First-principles data

When the tetragonal Hf5ON4(100) surface in I4/m is calculated with r2SCAN, the work function Φ is 3.04 eV.
When monoclinic Tm5S7 in C2/m is calculated with r2SCAN+rVV10, the bulk elastic modulus is 66 GPa.